Simulation summary

| crystal | space group | case | functional | remark | result |
|---|---|---|---|---|---|
| nitrogen incorporated in place of oxygen in a low-density amorphous InGaZnO$_{4}$ network (mass density 5.24 g/cm³) | - | at an O position whose bonds measured 1.84 and 1.84 Å to Ga and 2.04 Å to Zn before the defect was introduced | HSE | a learned potential made the glass; not checked against measurements, and a related check on crystals missed; a single hole may be bound too weakly; one site in one model | correlation energy U including structural relaxation 0.57 eV |
| H_i in a-In-Ga-O (In:Ga = 2:1) | - | site average, E$_{F}$ at the conduction-band edge, referenced to ½H$_{2}$ | HSE | a learned potential made the glass; not checked against measurements | energy of formation for charge state +1 -0.96 eV; defect formation energy ΔE$_{f}$(q = -1) with q = -1 limited to hydride geometries 1.35 eV |
| indium zinc oxide (amorphous, 1 In per 1 Zn) | - | Zn atom (bonded to 4 O; 2.99 Å from the defect) at an O vacancy (charge +2; the missing O was bonded to 2 In and 2 Zn; nearest metals Zn at 2.1 Å, In at 2.3 Å, In at 2.5 Å, Zn at 3.0 Å and Zn at 3.1 Å) | HSE06 on r²SCAN geometries | such values missed their lab check; a learned potential made the glass | zinc-67 quadrupolar coupling C_Q -13.4 MHz |
| Cu | Fm-3m | cleavage through a sheet of interstitial H in the (110) plane, 2.77 H per nm² or 1 per 4 primitive cells of the plane, neutral cell, cut between atomic planes 1.26 Å apart | r²SCAN | - | unrelaxed E$_{sep}$ (opening δ = 2.2 Å) 3.093 J m-2; unrelaxed W$_{sep}$ at large separation 3.551 J m-2 |